| Compound | Symmetry | Method | Excess of the least direct gap over the band gap by DD-r2SCANH [eV] |
|---|---|---|---|
| double perovskite NaCa2IO6 | - | DD-r2SCANH with spin-orbit coupling | 0.14 |
| RaCa2O3 | P-3m1, no. 164 | DD-r2SCANH with spin-orbit coupling | 0.14 |
| calcium hydride iodide | P4/nmm, no. 129 | DD-r2SCANH with spin-orbit coupling | 0.40 |
| germanium tetrafluoride | I-43m, no. 217 | DD-r2SCANH with spin-orbit coupling | 0.20 |